Computed values

With DFT (r2SCAN), we obtain for the 10 non-hydroxyl O atoms (those within 4 Å of the defect) at interstitial H (charge -1; as a hydroxyl; nearest metals Ga at 2.3 Å, Zn at 2.4 Å, Zn at 2.7 Å, Ga at 2.8 Å and In at 2.9 Å) in underdense amorphous InGaZnO4 of density 5.53 g/cm³ (remark: not checked against measurements; a learned potential made the glass; metals trap two of the electrons, and in HSE06 such forms are almost never as stable as charge +1; without the cell's charged background, about 0.2 eV higher per unit of positive charge) an initial-state ⟨E_B(defect) − E_B(no defect)⟩ for the O 1s level of the same atoms of 0.17 eV.

Calculations on the 10 O atoms (those within 4 Å of the defect) at an O vacancy (charge +2; the missing O was bonded to 1 In, 1 Ga and 1 Zn; nearest metals In at 2.2 Å, Zn at 2.3 Å, Ga at 2.8 Å, Zn at 3.1 Å and Zn at 3.4 Å) in amorphous In-Ga-Zn-O (In:Ga:Zn = 1:1:4) with DFT (r2SCAN) (remark: not checked against measurements; a learned potential made the glass; without the cell's charged background, about 0.2 eV higher per unit of positive charge) yield an initial-state ⟨E_B(defect) − E_B(no defect)⟩ for the O 1s level of the same atoms of 0.21 eV.

Calculations on the 10 O atoms (those within 4 Å of the defect) at interstitial H (charge -1; as H on metal; nearest metals Zn at 1.7 Å, Zn at 2.0 Å, Zn at 2.2 Å, Zn at 3.0 Å and Ga at 3.2 Å) in amorphous Ga-Zn mixed oxide with a molar Ga-to-Zn ratio of 1:5 with DFT (r2SCAN) (remark: not checked against measurements; a learned potential made the glass; usually not the lowest form at this charge; without the cell's charged background, about 0.2 eV higher per unit of positive charge) yield an initial-state ⟨E_B(defect) − E_B(no defect)⟩ for the O 1s level of the same atoms of -0.23 eV.

With DFT (r2SCAN), we obtain for the 15 O atoms (those within 4 Å of the defect) at an O vacancy holding one H (charge +1; as H on metal; the missing O was bonded to 1 In and 2 Ga; nearest metals Ga at 1.8 Å, Ga at 2.2 Å, In at 2.5 Å, Ga at 2.8 Å and In at 3.6 Å) in amorphous In-Ga mixed oxide with a molar In-to-Ga ratio of 1:1 (remark: not checked against measurements; a learned potential made the glass; without the cell's charged background, about 0.2 eV higher per unit of positive charge) an initial-state ⟨E_B(defect) − E_B(no defect)⟩ for the O 1s level of the same atoms of 0.01 eV.